First-principles data

PBE gives Pb2TeS (R-3m) (+1.5% biaxial strain in the (0001) plane) a volume of 31.4 Å³/atom.